Computed values

[transition-state theory on HSE06-D3(BJ)//r²SCAN+rVV10 with a ωB97M-V cluster correction] (101)-oriented α-cristobalite SiO2 with 4.9 single surface silanol groups per square nanometer, etch step (*O)3Si(NH2) + HF(g) + H2O(g) → (*O)3SiF + H2O(g) + NH3(g) (HF replacing NH2, with H2O as the proton's relay), 1.63 nm² cell (remark: r2SCAN+rVV10 missed its lab check on barriers; a higher saddle may lie on the way; a proton is already shared or passed in the adsorbed state; other bonds change too; the products lie above the transition state): log10 k (k in s⁻¹, reaction from the adsorbed state, 25 °C) = -1.9, log10 k (k in s⁻¹, reaction from the adsorbed state, 250 °C) = 4.2, log10 k (k in s⁻¹, reaction from the adsorbed state, 600 °C) = 7.4